Calculated properties

Compound & Space group & System & Method & Remark & Result \\
\hline
attack of HF$_{2}$⁻ on Si(OH)$_{2}$F-CH$_{2}$SiH$_{3}$ (a cluster representing SiC or SiCO) with Si–C cleavage in water & - & 3 extra explicit H2O, [etchant] = 1 M, associative pathway & DLPNO-CCSD(T)/CBS//B3LYP-D4 plus ωB97M-V/SMD solvation & this method missed its lab check; the change with temperature is unreliable & log10 of the pseudo-first-order Eyring rate constant per bond in s⁻¹ at 80 °C and 1 mol/L etchant -9.6 \\
loss of one O atom from adsorbed RuO$_{2}$ to the Ru(0001) surface, leaving RuO* and O*, at an iodine precoverage of 5.9 atoms per nm² & - & slab area 1.02 × 10⁻¹⁴ cm² per cell & RPBE//rev-vdW-DF2 & the barrier may be too high, as the path starts above the reactants' lowest state; any barrier to entering the layer is left out & apparent activation energy relative to the gas-phase reactant -1.93 eV \\
HfZrO4 & Pc & vacancy of O, on the O site with 2 Hf + 1 Zr neighbours at a mean 2.11 Å, net spin 0 μB at charge +2 and 1 μB at charge +1 & HISS + one-dimensional multiphonon theory with HSE06 coupling & near or past the s-wave limit, so it only shows fast capture; such values missed their lab check badly, and real capture can be far faster & direct multiphonon-emission cross section for conduction-band electron capture at 300 K, q = +2 4.2e-15 cm² \\
V_O with added N near the a-SiO$_{2}$/a-InGaZnO$_{4}$ interface (model 2) & - & within non-crystalline SiO$_{2}$, 0.4 Å from interface no. 1 & r2SCAN meta-GGA & one site in one model; the same calculation in HSE06 missed its lab check & E$_{t}$ − E$_{v}$ (0/-1), a-InGaZnO$_{4}$ 0.59 eV \\
neutral Co atom interacting with a neutral Hg atom in vacuum & - & lowest-energy state found, ratio of the interatomic potential to the unscreened nuclear repulsion & scalar-relativistic r2SCAN & not checked against measurements; r2SCAN's free Co atom has a configuration that isn't the lowest in CCSD(T) & interatomic screening function at 1.6 Å separation 0.000674; interatomic screening function at 1.8 Å separation 0.000284; interatomic screening function at 2 Å separation 8.73e-05; interatomic screening function at 2.2 Å separation -2.44e-06; interatomic screening function at 2.4 Å separation -3.74e-05 \\
an extra Mo atom in amorphous TiSi & - & relaxed from the largest voids, mean over sites & PBEsol on r2SCAN geometries & not checked against measurements; a learned potential made the glass & solution energy with bulk molybdenum as the reference state 0.13 eV \\
wurtzite AlN & P63mc & Co on Al's site, charge -1, 3 unpaired electrons, no free-carrier scattering, averaged over directions & r2SCAN + T-matrix and Boltzmann transport & this method missed its lab check on dopants that give free carriers; the defect's scattering is probably a little low; leaves out scattering by the defect's spin or reorientation & lattice thermal conductivity at 300 K for a defect concentration of 1 × 10¹⁷ cm⁻³ 344 W/m-K; κ$_{L}$ at 300 K with 1 × 10¹⁸ defects/cm³ 336 W/m-K; κ$_{L}$ at 300 K with 1 × 10¹⁹ defects/cm³ 289 W/m-K; lattice thermal conductivity (LTC) with 1 × 10^20 defects/cm^3 at T = 300 K 168 W/m-K; lattice thermal conductivity at 300 K for a defect concentration of 1 × 10²¹ cm⁻³ 64.8 W/m-K \\
sinoite (Si$_{2}$ON$_{2}$) & - & Au substitutional on Si (AuSi) & G0W0@r2SCAN + r2SCAN relaxation energies & spin-orbit coupling matters here, and is left out; less sure for a partly filled d or f shell; the host's gap may be too narrow; not converged with the cell's size; not checked against measurements & E(−1/−2) - E$_{VBM}$ 3.68 eV \\
hydroxylated monoclinic HfO2(-111), with 2.3 terminal OH and 2.3 bridging OH per nm² & - & reaction O-H* + AlCl3 → O-AlCl2* + HCl (first ligand exchange), simulation box cross-sectional area: 1.31 nm2 & r2SCAN+rVV10 & other bonds change too; the saddle covers only part of the step; the saddle may be that of another motion; so low a frequency is only rough & lower bound on the magnitude of the TS imaginary frequency 27 cm-1 \\
the gas-phase dissociative electron attachment e⁻ + Al(CF3)Cl → Al(CF3)⁻ + Cl & - & - & ωB97M-V//ωB97X-D3(BJ) & not checked against measurements & reaction threshold energy from thermochemistry at 0 K 2.76 eV \\
(2×1) reconstruction of clean Si(001) & - & band of the antisymmetric Si-Cl stretch of Cl bonded to Si (2 modes per cell) at the reacting site after the step SiHCl3(g) → SiCl3* + H* (at the two atoms of one dimer (bare Si and bare Si)), computational cell 2.4 nm² in area & r2SCAN+rVV10 & the product may have lower forms & intensity-weighted mean harmonic frequency 563 cm-1; harmonic wavenumber with deuterium substituted for hydrogen 563 cm-1 \\
a-SiO$_{2}$ with an OH site density of 4.1 sites/nm² & - & tetrakis(dimethylamido)hafnium adsorbed on a full inhibitor layer of tris(dimethylamino)(methyl)silane (bound by SiMe(NMe2)3 + H* → SiC5H15N2* + C2H7N; 1.4 per nm²), less one molecule per cell,, 1.45 nm² of surface per supercell & transition-state theory on rev-vdW-DF2//r2SCAN+rVV10 & not checked against measurements; one patch of a glass that a learned potential made; the slab has a lower form; with estimated vibrations & molecular desorption activation energy from the local Arrhenius slope at 250 °C 1.02 eV; log10[k$_{des}$,mol (s⁻¹)] at 150 °C 7.0; log10[k$_{des}$,mol (s⁻¹)] at 250 °C 9.3; log10[k$_{des}$,mol (s⁻¹)] at 350 °C 10.9 \\
amorphous InGaZnO$_{4}$ & - & O atom (neighbours Ga at 1.93 Å (which has 4 O), In at 2.16 Å (5 O), In at 2.17 Å (6 O), In at 2.34 Å (6 O); 2.5 Å from the defect) at an O vacancy (charge 0; the missing O was bonded to 3 In and 1 Ga; nearest metals In at 1.8 Å, In at 2.0 Å, In at 2.2 Å, Ga at 2.4 Å and Ga at 3.3 Å), broadened by 1 eV, energy scale aligned to the experimental peak of ZnO & r2SCAN with a full core hole & such values missed their lab check; a learned potential made the glass & O K-edge absorption onset at a cross section of 0.25 Mb 531.89 eV; intensity-weighted mean energy of the O K-edge absorption (528–548 eV) 538.44 eV; O K-edge NEXAFS peak position (1st of 3) 534.1 eV; O K-edge NEXAFS peak energy (2nd peak out of 3) 538.2 eV; position of the 3rd of 3 oxygen K-edge X-ray absorption peaks 540.2 eV \\
amorphous Ga-Zn oxide (Ga:Zn = 2:1) & - & O atom (of a hydroxyl; neighbours Ga at 1.95 Å (which has 5 O), Zn at 2.10 Å (4 O), Zn at 2.10 Å (5 O); H at 1.000 Å; 1.0 Å from the defect) at interstitial H (charge +1; as a hydroxyl; nearest metals Ga at 2.4 Å, Zn at 2.5 Å, Zn at 2.5 Å, Ga at 2.7 Å and Ga at 2.8 Å) & r2SCAN meta-GGA & such values missed their lab check; a learned potential made the glass & C_Q(¹⁷O) -4.22 MHz; quadrupole asymmetry parameter η 0.67 \\
Si substituting for Co at the coincidence interface of B20 CoSi(001) with Ti(0001) & - & substituting for Co 1.1 Å from the interface plane, towards the Ti, one antisite atom per 1.15 nm², matched at 6:15 surface cells, rotated by 0°, Ti strained by 3.4% and -0.5% & r2SCAN meta-GGA & not checked against measurements; an idealized interface, with no sites tried inside the Ti; the partner has distorted; may not be fully relaxed; the host has moments that may be an artifact; the interface was relaxed in a higher electronic state; an atom of the other material was displaced; the antisite atom relaxes over 1 Å off that site & E$_{seg}$ vs. substitutional solute in bulk CoSi (E$_{seg}$ < 0: segregation favored) -4.16 eV \\
gaseous SiMe4 & - & name: tetramethylsilane & binary-encounter-Bethe (BEB) theory on Hartree-Fock orbitals with an ωB97M-V threshold & not checked against measurements & Maxwellian electron-impact ionization rate coefficient at T$_{e}$ = 2 eV 3.3e-16 m³/s; Maxwellian electron-impact ionization rate coefficient at T$_{e}$ = 3 eV 2.9e-15 m³/s; Maxwellian electron-impact ionization rate coefficient at T$_{e}$ = 5 eV 2e-14 m³/s; Maxwellian electron-impact ionization rate coefficient at T$_{e}$ = 10 eV 1.1e-13 m³/s \\